Simulation summary

orthorhombic Nb2TaN3 (Imm2), neutral nitrogen vacancy defect (Vac(N)) (site 2 of 4), simulation box of 24 atoms by optB88-vdW => mean density of states in a window of roughly ±0.4 eV centred on E_F 0.294 states/eV per atom
tetragonal Ga4Rh5Mo (P4/mmm) by PET-OMAD-S (machine-learned potential) => bulk modulus 206 GPa
chalcopyrite ZnGeSb2 by PET-OMat-S (machine-learned potential) => formation energy from the elements 0.00 eV/atom
D019 SnTi3(10-10) surface, thickness t = 10.1 Å by r²SCAN+SOC => mean density of states in a window of roughly ±0.2 eV centred on E_F 1.356 states/eV per atom
tetragonal Al2AgMn (P4/mmm) by WC => mean density of states in a window of roughly ±0.2 eV centred on E_F 0.448 states/eV per atom, average Fermi velocity 4.474 10⁵ m/s, DOS spin polarization near E_F 4.92 %, maximum site-projected spin moment 2.321 μ_B
tetragonal W3Ta5 (P4/mmm), neutral tungsten antisite on the tantalum site (W(Ta)) (site 2 of 3), 32-atom supercell, Ta-rich conditions by HSE06 hybrid DFT (remark: doubtful: it includes the strain energy of another functional's geometry) => energy of formation 0.13 eV
α-tantalum hemicarbide (P-3m1), bismuth-on-tantalum substitution (Bi(Ta)), 1 in every 18 substituted by DFT-LDA (remark: doubtful: it includes the strain energy of another functional's geometry) => substitution energy 5.30 eV
L12 Ni3Ge (Pm-3m) by DFT-LDA => mean density of states in a window of roughly ±0.4 eV centred on E_F 0.687 states/eV per atom
cubic InNaFr2F6 (Fm-3m) by DFT (PBEsol) (remark: without LO-TO splitting) => highest phonon wavenumber at q = 0 (without LO–TO splitting) 456 cm-1
tetragonal cadmium telluride (CdTe) (P4_2/mnm), (101) facet, thickness t = 11.9 Å by HSE12+SOC => conduction band minimum below the vacuum level 3.56 eV [observed: CdTe (F-43m): electron affinity = 4.28 eV (p-type)]
BaRhBiO6 (P312) by SCAN0 (remark: doubtful) => theoretical largest energy gap near the Fermi level 2.228 eV
monoclinic Zn2Hg2CdTe5(100) surface (C2), thickness t = 20.0 Å by r2SCAN meta-GGA => surface energy σ 0.42 J/m^2
trigonal Sc2Y (P-3m1), zirconium-on-yttrium substitution (Zr(Y)), 1 in every 9 substituted by r²SCAN+D3(BJ) => substitution energy 0.00 eV
tetragonal Nb2Te (P4/nmm), neutral niobium vacancy defect (Vac(Nb)) (13-fold site), 24-atom supercell, Te-rich conditions by rVV10 => energy of formation 1.19 eV
orthorhombic AlGa2Sb3(100) surface (Cmc2_1), thickness t = 6.5 Å by HSE06 hybrid DFT => theoretical VBM–CBM gap 1.17 eV
GeSc2Te4 (I-4) by optB88-vdW (remark: doubtful: it includes the strain energy of another functional's geometry) => formation energy from the elements -0.66 eV/atom
La7YCo3 (P3), neutral Y-on-La antisite (site 3 of 3), 33-atom cell by DFT (PBEsol) (remark: doubtful: the result may have an error that comes from the set-up or the analysis) => average outward relaxation of the first-neighbor shell around the defect 0.039 Å
W3MoN4 (Pmn21) by PET-OMat-S (machine-learned potential) (remark: without LO-TO splitting) => highest phonon wavenumber at q = 0 (without LO–TO splitting) 583 cm-1
BaIrPtGa2 (P4/nmm), (100) surface, 10.9 Å film by DFT (PBEsol) => vacuum work function 3.56 eV
BaLaAl2O6 (Fm-3m) by r²SCAN+D3(BJ)-ATM => mean density of states in a window of roughly ±0.4 eV centred on E_F 0.623 states/eV per atom
Ni3CuAl3 (R3m) by EAM (force field) (remark: doubtful: it relaxed to a cell whose proportions differ from the given one's by over 8%) => Hill shear modulus 30.31 GPa, Hill-averaged Young's modulus 79.20 GPa, elastic stiffness constant C11 106.4 GPa, elastic stiffness constant C12 43.72 GPa, elastic stiffness constant C13 42.59 GPa, elastic stiffness constant C33 149.2 GPa
monoclinic Al2In2Au2AgCuTe8 (C2) by PET-OMAD-S (machine-learned potential) => S-wave velocity of the polycrystalline material 1.605 km/s, Debye temperature derived from elastic moduli 171.9 K
Al3Ga5C6 (Pm) by PBEsol+D3(BJ) => harmonic mean of the directional hole effective masses 0.468 m0
rhombohedral Ga8Pt6Ge(10-11) surface (R-3), thickness t = 11.8 Å by r2SCAN meta-GGA => surface energy σ 1.33 J/m^2